diamond cubic silicon, B_Si-V_Si associate, in the lowest-lying minimum on its diffusion path by HSE06 (remark: a rival form or path lies close; the same calculation in r2SCAN missed its lab check) => relaxation volume (charge -1, Fermi level at the valence band top) -21.0 Å³, relaxation volume (charge -1, Fermi level at the conduction band bottom) -18.1 Å³
Ti at the coincidence interface of Rh(111) with Si-terminated 3C-SiC(111), one solute atom per 0.75 nm², matched at 4:3 surface cells, rotated by 30°, SiC strained by 0.7% and 0.7% by r²SCAN (remark: not checked against measurements; an idealized interface, with no sites tried inside the SiC) => segregation energy from a substitutional site in bulk Rh (negative if bound) (most stable site) -0.11 eV
bare Cu(111) surface, N atom (bonded to 3 Si, and to Cu of the surface) of intact adsorbed trisilylamine, θ = 1.14 nm⁻² by PBEsol ΔSCF on r2SCAN+rVV10 geometries (remark: its lab check passed, but had no case like this) => core-level N 1s binding energy (from the Fermi level, calibrated to one measured line) 397.94 eV
Si22C22O33H66 model of organosilicate glass (SiCOH) with a methyl-to-silicon ratio of 1, reaction Si-O + HCl → Si-Cl + H-O of one molecule with one Si-O bond, transition state for one representative 1.63 Å bond, attacked Si coordinated to 3 O and 1 C, leaving O coordinated to 2 Si at 145° to that bond by r2SCAN+rVV10 (remark: the glass is a bond-switching model) => Bader charge of the attacked Si 3.03 e, Bader charge of the leaving O -1.51 e, Bader charge of the molecule's Cl -0.73 e, Bader charge of the transferred H 0.65 e
Σ99 (771)[1-10] symmetric tilt grain boundary in diamond-cubic Ge by r²SCAN (remark: not checked against measurements; a lower structure may exist; may depend on the cell's size) => work of separation to the crystal's plain, relaxed faces 2.04 J/m²
cleavage of the LuO–Cl bond in gas-phase LuOCl by B2GP-PLYP-D3(BJ)//ωB97X-D3(BJ) (remark: not checked against measurements) => bond dissociation energy at 0 K 4.35 eV
a 5-atom Bi cluster on bare monoclinic HfO2(-111), lowest form found, unreacted with the surface by PBEsol (remark: the same calculation in r2SCAN+rVV10 missed its lab check) => binding energy per atom against isolated adatoms (positive if bound) 1.43 eV, energy to detach one atom as an isolated adatom 0.97 eV, binding energy per atom against free atoms (positive if bound) 2.48 eV, energy to split into adsorbed clusters of 3 and 2 atoms 1.25 eV
cerium-doped ZrO2 in the polar Pca2_1 phase, Ce on 6.25% of cation sites, (111) film, -3% epitaxial strain, one Zr30Ce2O64 SQS supercell by LDA (remark: not checked against measurements) => lattice constant a 5.155 Å, lattice constant b 5.000 Å, lattice constant c 5.025 Å
SiO2 on polar 4H-SiC surfaces, Si atom (bonded to 1 O at 1.61 Å, 2 C at 1.86 to 1.88 Å and 1 Si at 2.17 Å; bonded to the added Si; 0.6 Å into the 4H-SiC from the interface at the Si face (0001) of 4H-SiC) at Si on C's site (charge 0; 1.1 Å into the 4H-SiC from the interface at the Si face (0001) of 4H-SiC) in a stack by r2SCAN ΔSCF on HSE06 geometries (remark: atoms' shifts narrowly missed their lab check; one small model of the interface; the frozen core made Si's shifts 12% too large in test molecules) => core-level Si 2p binding-energy shift (relative to the mean line inside the 4H-SiC without the defect) -0.10 eV
*MoOCl4 → *MoOCl3 + *Cl on Mo(110) predosed with boron to 23.2 atoms nm⁻², in-plane cell area 1.12 nm² by r2SCAN+rVV10//rev-vdW-DF2 (remark: the same calculation in rev-vdW-DF2 missed its lab check on clean surfaces' barriers) => reverse activation barrier from the separately adsorbed products 2.20 eV, energy of the transition state relative to the gas-phase reactant -2.12 eV
aluminum in Fm-3m, No. 225, interstitial N paired with W substituting for Al, cell with 108 lattice sites, defect–defect distance 4.29 Å, 1 bridging host atom, N 4-fold coordinated to Al by r²SCAN => shortest N-Al distance 1.85 Å
gaseous NiF(dmap), name: (1-dimethylamino-2-propoxo)fluoronickel by B2GP-PLYP-D3(BJ)//ωB97X-D3(BJ) (remark: not checked against measurements; the double hybrid and the other functionals disagree; spin-contaminated; an electronic state is unsure) => vertical electron affinity -0.33 eV
wurtzite GaN in P63mc, Ge on N's site, net spin 2 μB at charge +3 and 3 μB at charge +2 by r²SCAN (remark: one charge is never the lowest (negative U); the same atoms are lower as another defect; the spin is unsure; a lower electronic state was found; one charge would lose its carrier to a band; from an extrapolated curve; such values missed their lab check) => relaxation energy (charge +3, from the geometry of charge +2) 0.55 eV
adsorbed CH2C on Si-terminated Mo3Si(110) by rev-vdW-DF2 => shortest bond from adsorbate C to surface Si 1.86 Å, shortest bond from adsorbate C to surface Mo 2.14 Å, C-C bond length within the adsorbate 1.40 Å, longest C-H bond length within the adsorbate 1.10 Å
amorphous In-Ga-Zn-O (In:Ga:Zn = 1:2:1), O atom (neighbours Ga at 1.83 Å (which has 4 O), Ga at 1.86 Å (5 O), In at 2.13 Å (5 O)), quenched structure 3, no defects by LAK ΔSCF on r2SCAN geometries (remark: not checked against measurements; a learned potential made the glass) => core-level O 1s binding-energy shift (relative to its element's mean in the defect-free film) 0.48 eV
F⁻-induced Si–O bond scission in Si(CH3)2(OH)–OH (low-k SiCOH cluster model) in aqueous solution, 1 M etchant, 3 more waters treated explicitly, associative channel by B3LYP-D4/C-PCM (remark: this method missed its lab check) => Gibbs energy rise at 25 °C (between the two points that set ωB97M-V's barrier) 99.8 kJ/mol
pristine Ru(0001), reaction Hf(NMe2)4 → Hf(NMe2)3* + NMe2* (Hf(NMe2)4 = tetrakis(dimethylamido)hafnium) at a full inhibitor layer of pyridine (bound by pyridine → pyridine*; 2.5 per nm²), 1.57 nm² supercell, gas pressure 10 Pa by transition-state theory on rev-vdW-DF2//r2SCAN+rVV10 (remark: not checked against measurements; from a constrained structure, not a true saddle; with estimated vibrations) => log10 of the rate constant of the reaction from the adsorbed state in s⁻¹ (250 °C) -12.9
polar o-phase (Pca21) Hf0.5Zr0.5O2 containing uncompensated O vacancies at a site concentration of 1.56%, film orientation (111), biaxial strain +2%, alloy model: one Hf16Zr16O63 SQS, domain state: single, tensor axes: 1 = long axis, 3 = P direction from the fluorite reference by r²SCAN (remark: not checked against measurements) => elastic constant C44 84 GPa, elastic constant C55 66 GPa, elastic constant C66 110 GPa
amorphous In-Ga-Zn-O (In:Ga:Zn = 4:1:1), In atom (bonded to 6 O at 2.10 to 2.26 Å), quenched structure 2, no defects by LAK on r2SCAN geometries (remark: such values missed their lab check, which had only other elements; a learned potential made the glass) => quadrupole coupling C_Q of ¹¹⁵In 137 MHz
hydrogen-passivated Si0.5Ge0.5(100)-2×1 surface (one H on each dimer atom), O atom (in O2; bonded to O, and to Si of the surface) of reacted O3 (split into O (on Si) and O2 (on Ge and Si)), θ = 0.82 nm⁻² by HSE06 ΔSCF on r2SCAN+rVV10 geometries (remark: not checked against measurements; one random arrangement of the alloy; other products may be lower; less sure, as electrons probably drifted into a level that the hole pulls down) => core-level O 1s binding-energy shift (relative to O bonded to 2 O in gaseous O3) -10.52 eV
isolated slab with 6 metal-atom layers built from bulk P21/c ZrO2 in the (100) orientation, 2 H2O(ads) per side per cell, cell area 28 Å² by r2SCAN+rVV10 (remark: not checked against measurements) => surface stress along the cell's 5.23 Å edge (positive if tensile) 0.53 N/m, surface stress perpendicular to the cell's 5.23 Å edge (positive if tensile) -1.05 N/m, magnitude of the shear surface stress along the cell's 5.23 Å edge 0.00 N/m
IGZO in P2/m, No. 10, point defect S_O, Ga and Zn ordered in rows, charge +1, spin 1/2, on the O site with 2 Ga and 2 Zn at a mean 2.03 Å, about Cs symmetry, nucleus: O with 2 Ga at 1.89 Å and 1 Zn at 2.02 Å, 2.92 Å from the atom with the most spin by r2SCAN on HSE06 geometries (remark: this charge is never the stable one) => quadrupole coupling eQVzz/h of ¹⁷O 6.18 MHz, net spin on the atom (in its Voronoi cell) 0.037 electrons
reaction CH3C(O)CHC(CH2)O(a) → CH2C(O)CHC(CH2)O(a) + H(a) on PtSi(011), Si termination, b < a < c axis convention by optB88-vdW//rev-vdW-DF2 (remark: the same calculation in rev-vdW-DF2 missed its lab check; the barrier may be too low, as DFT didn't follow the whole path) => activation barrier from the adsorbed reactant 0.67 eV
Co–Kr pair (neutral atoms, isolated), lowest potential curve found, separated-atom asymptote set to zero by scalar-relativistic CCSD(T) (remark: not checked against measurements) => interaction energy (0.35 Å apart) 4382.9 eV, interaction energy (0.4 Å apart) 3001.7 eV, interaction energy (0.45 Å apart) 2141.1 eV, interaction energy (0.5 Å apart) 1572.5 eV, interaction energy (0.6 Å apart) 879.4 eV, interaction energy (0.7 Å apart) 515.6 eV
rearranged form of bare C54-TiSi2(001), after adsorbing 11.5 H per nm², reaction H(g) → H(surface), surface area of 1.57 nm² per cell by rev-vdW-DF2//r2SCAN+rVV10 (remark: not checked against measurements; a rebuilt layer, which a real surface needn't reach) => mean reaction energy (from zero up to this coverage) -2.59 eV
polar orthorhombic (Pca21) ZrO2 with Al on 18.8% of the cation sites and compensating vacancies on 4.69% of the O sites, stress-free, one quasi-random Zr26Al6O61 cell, single domain, axis 1 the long one and 3 along the polarization as counted from fluorite by r2SCAN+rVV10 (remark: not checked against measurements; the polar phase is strongly distorted) => elastic constant C11 273 GPa, elastic constant C22 344 GPa, elastic constant C33 366 GPa, elastic constant C23 136 GPa, elastic constant C13 94 GPa, elastic constant C12 138 GPa
single adatom of Mn on a one-layer-thick WS2 sheet, unreacted with the surface by PBEsol (remark: the same calculation in r2SCAN+rVV10 missed its lab check) => binding energy against the free atom (positive if bound) 1.02 eV
polar orthorhombic (Pca21) HfO2 with Gd on 12.5% of the cation sites and compensating vacancies on 3.12% of the O sites, stress-free, one quasi-random Hf28Gd4O62 cell, single domain, axis 1 the long one and 3 along the polarization as counted from fluorite by r2SCAN+rVV10 (remark: not checked against measurements) => piezoelectric constant e33 -0.82 C/m², piezoelectric constant e31 -0.23 C/m², piezoelectric constant e32 -1.10 C/m², piezoelectric constant e15 0.23 C/m², piezoelectric constant e24 0.65 C/m²
the reaction CH3C(C)(CH3)NH2* → CH3C(C)CH3* + NH2* on Rh(111) by optB88-vdW//rev-vdW-DF2 (remark: not checked against measurements) => reaction energy (each species adsorbed separately) -0.25 eV
gas-phase reaction MoOF3 → MoF3 + O by ωB97M-V//PBE0-D3(BJ) in PySCF (remark: not checked against measurements) => reaction enthalpy at 298 K 566.9 kJ/mol
Ne–Cd pair (neutral atoms, isolated), most stable electronic state found within the spin-unrestricted approach by scalar-relativistic Hartree-Fock (remark: unlike r2SCAN's) => net number of unpaired spins (1.1 Å apart) 2
zinc-blende boron phosphide in F-43m, No. 216, point defect Ru_i, μi = μi(pure element) for every species by rev-vdW-DF2 with HSE06 band edges (remark: a lower state may be missing; not checked against measurements) => formation energy with Fermi level in mid gap 5.62 eV, most stable charge with Fermi level in mid gap 0.00 e